formula; case; method; remark; ΔH(298 K) relative to separated reactants [kJ/mol]
the product complex of the gas-phase silylation Ru(dmpd)2 + SiH4 → Ru(SiH3)(dmpd) + Hdmpd; "singlet; Hdmpd: 2,4-dimethyl-1,3-pentadiene, dmpd: 2,4-dimethylpentadienyl"; PBE0-D3(BJ)//ωB97X-D3(BJ); not checked against measurements; -85.2
reactant complex (RC) of the protolysis ScCl3(g) + HCOOH(g) → Sc(HCOO)Cl2(g) + HCl(g); spin-zero state; PW6B95-D3(BJ)//ωB97X-D3(BJ); not checked against measurements; -146.1